{"formula": "WSi2", "sg": "I4/mmm, tetragonal", "case": "W-site Al", "xc": "RPBE", "remark": "not checked against measurements", "formation energy above that of the most favorable Al site, at the W-rich extreme where the formation energy of a native defect falls to zero [eV]": 6.67, "formation energy above that of the most favorable Al site, at the Si-rich extreme where the formation energy of a native defect falls to zero [eV]": 0.00, "formation energy above that of the most favorable Al site, for chemical potentials at the middle of their allowed range [eV]": 3.03}
{"formula": "RhSi", "sg": "Pnma, orthorhombic", "case": "Rh-site Al", "xc": "DFT-PBEsol", "remark": "not checked against measurements", "formation energy above that of the most favorable Al site, at the Rh-rich extreme where the formation energy of a native defect falls to zero [eV]": 4.82, "formation energy above that of the most favorable Al site, at the Si-rich extreme where the formation energy of a native defect falls to zero [eV]": 0.00, "formation energy above that of the most favorable Al site, for chemical potentials at the middle of their allowed range [eV]": 1.81}
{"formula": "VSi2", "sg": "P6222", "case": "Al on V's site", "xc": "DFT-r2SCAN", "remark": "not checked against measurements", "formation energy above that of the most favorable Al site, at the V-rich extreme where the formation energy of a native defect falls to zero [eV]": 3.73, "formation energy above that of the most favorable Al site, at the Si-rich extreme where the formation energy of a native defect falls to zero [eV]": 0.00, "formation energy above that of the most favorable Al site, for chemical potentials at the middle of their allowed range [eV]": 1.10}
{"formula": "PtSi", "sg": "Pnma, orthorhombic", "case": "Si-site Al", "xc": "RPBE", "remark": "not checked against measurements; the crystal distorts easily, so it may depend on the cell", "formation energy above that of the most favorable Al site, at the Pt-rich extreme where the formation energy of a native defect falls to zero [eV]": 0.00, "formation energy above that of the most favorable Al site, at the Si-rich extreme where the formation energy of a native defect falls to zero [eV]": 0.00, "formation energy above that of the most favorable Al site, for chemical potentials at the middle of their allowed range [eV]": 0.00}
{"formula": "NiSi", "sg": "Pnma, orthorhombic", "case": "Ni-site Al", "xc": "RPBE", "remark": "not checked against measurements", "formation energy above that of the most favorable Al site, at the Ni-rich extreme where the formation energy of a native defect falls to zero [eV]": 3.31, "formation energy above that of the most favorable Al site, at the Si-rich extreme where the formation energy of a native defect falls to zero [eV]": 0.00, "formation energy above that of the most favorable Al site, for chemical potentials at the middle of their allowed range [eV]": 1.44}